Calculations on BaCoNiO5Sr in Pmmm, orthorhombic (under 2 GPa) with DFT (PBE) yield a volume of 12.9 Å³/atom.
With GFN1-xTB (tight binding), we obtain for C4MoSi3 in P3m1, trigonal a volume of 12.0 Å³/atom.